Simulation summary

Crystal; Symmetry; Case; Method; Remark; Result
asymmetric 40.5° grain boundary (5 -14 3)/(-5 -13 6) (Σ23) in CsCl-type RuAl; -; -; PBEsol + Landauer transport; "the same calculation in r2SCAN missed its lab check on pure metals' clean boundaries; a form of nearly equal energy has another resistance"; "resistance-area product 1.32 fΩ m²; mean electron reflectivity seen from the (5 -14 3) grain 63.5 %; mean electron reflectivity seen from the (-5 -13 6) grain 64.3 %; G/A (Landauer) 0.4844 ×10¹⁵ S/m²"
bare Mo(110) slab; -; "reaction [CH3S]* + MoO2Cl2 → Cl* + [CH3S]MoO2Cl at a full inhibitor layer of methanethiol (bound by MeSH → CH3S* + ½ H2; 7.8 per nm²), less one molecule per cell,, in-plane cell area 1.54 nm², pressure of the gas 10 Pa"; transition-state theory on optB88-vdW//r2SCAN+rVV10; "not checked against measurements; no saddle was found; the products lie above the transition state; with estimated vibrations"; "base-10 logarithm of the per-site net rate in s⁻¹ at 250 °C, assuming no competing reactions -6.3; base-10 logarithm of the per-site net rate in s⁻¹ at 400 °C, assuming no competing reactions -0.7; base-10 logarithm of the per-site net rate in s⁻¹ at 550 °C, assuming no competing reactions 1.6"
the reaction WCl5* + SiI3* → WCl4* + SiClI3* on Si-terminated tetragonal WSi2(112); -; -; RPBE//rev-vdW-DF2; "a much lower path may exist; a reactant or product has no intact minimum; further bonds break past the saddle"; Ea relative to separately adsorbed reactants 1.47 eV
monoclinic hafnium dioxide; P21/c; Mn_Hf, charge-state-specific ground-state geometry; r2SCAN; not checked against measurements; relaxation volume ΔV_rel of the 0 charge state -5.0 Å³
surface reaction CH3NCH* → CH2NCH* + H* on the Si-terminated IrSi(011) surface (axes b < a < c); -; -; harmonic transition-state theory on optB88-vdW//rev-vdW-DF2; the same calculation in rev-vdW-DF2 missed its lab check on barriers; "decadic logarithm of the forward rate coefficient in s⁻¹ at 200 °C 0.1; decadic logarithm of the forward rate coefficient in s⁻¹ at 300 °C 2.2; decadic logarithm of the forward rate coefficient in s⁻¹ at 400 °C 3.7; log10 of the reverse rate constant in s⁻¹ at 300 °C, per site at unit coverages 7.9"
substitution of Si by S at the coincidence interface formed by the Si-terminated (111) surface of CoSi2 and the (0001) surface of β-Si3N4; -; one impurity atom per 0.49 nm², near-coincidence match of 4:1 surface cells, in-plane rotation 0°, misfit accommodated by straining Si3N4 -1.2% and -1.2%; PBEsol; "not checked against measurements; an idealized interface, with no sites tried inside the Si3N4"; energy change on moving the solute from a substitutional site in bulk CoSi2 to the most stable segregation site -0.07 eV
reaction CO* → C* + O* on Ni/Si-terminated NiSi(111) precovered with 13.0 Si per nm²; -; slab area 1.16 × 10⁻¹⁴ cm² per cell; rev-vdW-DF2; "not checked against measurements; the surface itself rearranges"; ΔE_rxn (species adsorbed separately) -1.45 eV
formation of PH3 and GaFCl2(H2O) from HF and GaCl2(PH2)(H2O) in aqueous solution; -; undissociated species, c = 1 mol/L, pure H2O as implicit solvent only; ωB97M-V/C-PCM//B3LYP-D4; checked against only a few measurements; ΔG of reaction (25 °C) -42.8 kJ/mol
hydroxylated m-ZrO2(-111) with 4.5 bridging OH/nm²; -; "reaction O-H* + Zr(NMe2)4 → O-Zr(NMe2)3* + HNMe2 (Zr(NMe2)4 = tetrakis(dimethylamido)zirconium) at a full inhibitor layer of acetic acid (bound by AcOH + OH* → C2H3O2* + H2O; 4.5 per nm²), less one molecule per cell,, 1.33 nm² of surface per supercell"; r2SCAN+rVV10; an unconfirmed saddle; "H–N distance between the reacting atoms in the transition state 1.38 Å; Zr–O distance between the reacting atoms in the transition state 3.76 Å; O–H distance between the reacting atoms in the transition state 1.12 Å; Zr–N distance between the reacting atoms in the transition state 2.16 Å"
Si3H8/hydroxylated α-Al2O3(0001), bridging OH density 15.3 nm⁻²; -; 0.73 intact molecules per nm²; ωB97M-V//r2SCAN+rVV10; not checked against measurements; E_slab+ads − E_slab − E_ads,free -0.54 eV
gaseous H2CN⁻; -; singlet, anion of: methaniminyl radical; ωB97X-D3(BJ); -; "Hirshfeld charge of the CH2 group -0.37 e; Hirshfeld charge on N -0.63 e"
EtOH adsorbed on 4H-SiC(0001), with one H on each top Si atom; -; 1.02 intact molecules per nm²; RPBE-D3//r2SCAN+rVV10; not checked against measurements; E_slab+ads − E_slab − E_ads,free -0.24 eV
antipolar Pbca ZrO2 with a cation-site Y fraction of 6.25% and O-site vacancy fractions of 1.56% compensating plus 3.12% uncompensated; -; fully relaxed, single Zr30Y2O61 SQS; r2SCAN+rVV10; not checked against measurements; "short lattice constant of the pseudocubic cell 5.046 Å; intermediate axis length of the pseudocubic unit cell 5.095 Å; largest pseudocubic lattice parameter 5.260 Å"
gaseous AlFCl2; -; name: dichlorofluoroaluminium; ωB97X-D3(BJ); -; ZPE correction 0.159 eV
the gas-phase reaction Nb(NtBu)(NEt2)3 + NH3 → Nb(NtBu)(NH2)(NEt2)2 + HNEt2; -; -; PBE0-D3(BJ); not checked against measurements; "reaction enthalpy ΔHr at T = 298 K 8.5 kJ/mol; entropy of reaction, ΔS_rxn (T = 298 K, P = 1 bar) 45 J/(mol K)"
the gas-phase dissociative ionization e⁻ + Ru(allyl)Br(CO)3 → RuBr(CO)3⁺ + allyl + 2 e⁻; -; -; B2GP-PLYP-D3(BJ)//ωB97X-D3(BJ); not checked against measurements; 0 K thermochemical threshold energy 10.84 eV